Calculated properties

When FeB-type YCu (Pnma) is calculated with r2SCAN meta-GGA, the shear modulus is 25 GPa and the Young's modulus is 67 GPa.